Simulation summary

At the r2SCAN+rVV10 level, Cl substituting for N (next to 2 Hf and 4 Zr) in HfZr3N4 (Imm2) (25% Cl) shows a DOS within ~0.4 eV of E_F of 0.370 states/eV per atom.
At the PBE+D3(BJ) level, a neutral tungsten monovacancy (site 3 of 3) in W3TaSe8 (Pmm2, No. 25) (24-atom cell) shows a DOS within ~0.4 eV of E_F of 0.278 states/eV per atom.
According to DFT-r2SCAN, MoTaN2 (P-6m2, No. 187) has a DOS within ~0.4 eV of E_F of 0.430 states/eV per atom.
At the r2SCAN+D3(BJ)-ATM level, a neutral Nb vacancy (site 2 of 2) in Ta2Nb3N5 (P-6m2) (40-atom cell) shows a DOS within ~0.4 eV of E_F of 0.191 states/eV per atom.
According to RPBE, TiFe3N (Pm-3m) has a DOS within ~0.4 eV of E_F of 0.811 states/eV per atom, a spin polarization ratio near the Fermi energy of 17.81 % and a largest on-site spin moment of 0.590 Bohr magnetons.
According to DFT-r2SCAN, a neutral carbon monovacancy in AlZr2C MAX phase (P63/mmc, No. 194) (32-atom cell) has a DOS within ~0.4 eV of E_F of 0.427 states/eV per atom.
At the WC level, ditantalum silicide (I4/mcm, No. 140) shows a DOS within ~0.4 eV of E_F of 0.595 states/eV per atom.
According to DFT-PBEsol, a neutral Al vacancy in B2 IrAl (Pm-3m) (32-atom cell) (remark: doubtful) has a DOS within ~0.4 eV of E_F of 0.135 states/eV per atom.
At the DFT-r2SCAN level, Si11C (Cm) shows a DOS within ~0.4 eV of E_F of 0.056 states/eV per atom.
According to DFT-PBE, ZrCu2MgC2 (P4/mmm, No. 123) has a DOS within ~0.4 eV of E_F of 0.477 states/eV per atom, a polycrystalline shear modulus in the Voigt-Reuss-Hill approximation of 67.29 GPa, a Young's modulus E in the Hill approximation of 173.7 GPa, a C11 of 260.8 GPa, a C12 of 62.75 GPa and a C13 of 61.49 GPa.
At the r2SCAN+rVV10 level, TaHfS3Se (P3m1, No. 156) shows a DOS within ~0.4 eV of E_F of 0.315 states/eV per atom.
According to DFT-r2SCAN, neutral antisite arsenic on the antimony sublattice in CuPt-ordered GaAs0.5Sb0.5 (R3m, No. 160) (28-atom cell) (remark: doubtful) has a DOS within ~0.4 eV of E_F of 0.016 states/eV per atom.
According to LAK, Ni2CoS4 (I41/amd, No. 141) has a DOS within ~0.4 eV of E_F of 0.485 states/eV per atom.
According to LAK, AlPt2Co3 (P2/m, No. 10) has a DOS within ~0.4 eV of E_F of 0.551 states/eV per atom, a spin polarization ratio near the Fermi energy of -51.83 % and a largest on-site spin moment of 2.206 Bohr magnetons.
At the DFT (LDA) level, arsenic on the tellurium site in ordered Hf0.5Zr0.5Se1.5Te0.5 (P3m1, No. 156) (1 in 4) shows a DOS within ~0.4 eV of E_F of 0.243 states/eV per atom.
At the DFT-r2SCAN level, a neutral Cr vacancy in CrCS (Pmn21) (24-atom cell) shows a DOS within ~0.4 eV of E_F of 0.429 states/eV per atom, a spin polarization ratio near the Fermi energy of 40.56 %, a net spin magnetization integrated over the cell of 11.13 Bohr magnetons and a largest on-site spin moment of 2.026 Bohr magnetons.
At the PBE+D3(BJ) level, the neutral oxygen interstitial in SnZrTe4 (P3m1, No. 156) (24-atom cell) shows a DOS within ~0.4 eV of E_F of 0.422 states/eV per atom.
At the DFT-r2SCAN level, TaMo3 (R-3m) shows a DOS within ~0.4 eV of E_F of 0.479 states/eV per atom.
According to rev-vdW-DF2, neutral antisite molybdenum on the tantalum sublattice in Mo2TaN3 (Pmm2, No. 25) (24-atom cell) has a DOS within ~0.4 eV of E_F of 0.474 states/eV per atom.
At the DFT-r2SCAN level, niobium on the hafnium site (6-fold site) in Zr2Hf2N3 (R3m, No. 160) (1 in 8) shows a DOS within ~0.4 eV of E_F of 0.442 states/eV per atom.
At the optB88-vdW level, a neutral Ti vacancy in TiMoTe4 (P-6m2) (24-atom cell) shows a DOS within ~0.4 eV of E_F of 0.373 states/eV per atom.
At the DFT-r2SCAN level, iron on the aluminum site (next to 9 Al and 4 Rh) in Al6CuRh (P4/mmm, No. 123) (1 in 24) (remark: doubtful) shows a DOS within ~0.4 eV of E_F of 0.402 states/eV per atom.
At the DFT-PBE level, a neutral Hf vacancy (site 1 of 3) in Hf3Zr3CN5 (Cm) (36-atom cell) shows a DOS within ~0.4 eV of E_F of 0.284 states/eV per atom.
According to rev-vdW-DF2, neutral antisite ruthenium on the chlorine sublattice (site 1 of 2) in ordered RuCl1.5Br1.5 (Amm2, No. 38) (32-atom cell) has a DOS within ~0.4 eV of E_F of 0.693 states/eV per atom.
According to DFT-r2SCAN, antimony on the tin site (site 4 of 5) in ordered Si0.5Sn0.5 (R3m, No. 160) (5% Sb) has a DOS within ~0.4 eV of E_F of 0.114 states/eV per atom.
At the DFT-PBE level, Ga4In2AsSb5 (Pm, No. 6) shows a DOS within ~0.4 eV of E_F of 0.072 states/eV per atom.
According to DFT (LDA), tantalum on the titanium site in ordered Hf0.5Ti0.5Si (Pmc21, No. 26) (25% Ta) (remark: doubtful: the average over energy may be far from the value at the Fermi level itself, and can even change the other way) has a DOS within ~0.4 eV of E_F of 0.378 states/eV per atom.
According to DFT-r2SCAN, IrRuO4 (P-421m, No. 113) has a DOS within ~0.4 eV of E_F of 0.461 states/eV per atom.
At the DFT-r2SCAN level, ordered In1.5Al0.5BSb3 (P2, No. 3) shows a DOS within ~0.4 eV of E_F of 0.057 states/eV per atom.
At the DFT-PBE level, B2 RuAl (Pm-3m) shows a DOS within ~0.4 eV of E_F of 0.726 states/eV per atom.
At the DFT (LDA) level, carbon on the nitrogen site (next to 6 Nb) in VNb3N4 (P-6m2, No. 187) (25% C) shows a DOS within ~0.4 eV of E_F of 0.376 states/eV per atom.
At the RPBE level, Sn2Al19Cu3Ca6 (P2, No. 3) (far pair) shows a DOS within ~0.4 eV of E_F of 0.284 states/eV per atom.